Calculated properties

1. O8TaTiV2 (Cm, No. 8), -2% biaxial strain parallel to (001): r²SCAN+D3(BJ) magnetization M 0.25 μB/atom